With HSE06, we obtain for tetragonal MgTaTi [P4/nmm, no. 129] an E_f of 0.07 eV per atom.
With TM, we obtain for the (110) surface of LiAlSe2 [I-42d] (8.3 Å film) a valence band maximum below the vacuum level of 6.18 eV.
In experiments on undoped MgSiO3 (enstatite, Pbca), the band gap is 8.8 eV (300 K, normal-incidence specular reflectance). With TASK, we obtain for Nb substituting for Si in high-pressure clinoenstatite (MgSiO3) [C2/c] (1 in 8) a theoretical maximum gap around the Fermi energy of 3.897 eV and a theoretical highest occupied to lowest unoccupied eigenvalue gap of 1.491 eV.
With r2SCAN, we obtain for Fe substituting for Co in LaCoIn5 [P4/mmm] (1 in 4) (remark: doubtful) a cell parameter a of 4.666 Å, a unit-cell parameter c of 7.649 Å, a doped-site bond distance d_avg, averaged over the 8 nearest neighbours of 2.770 Å and an atomic volume change ΔΩ/Ω0 of 1.525 %.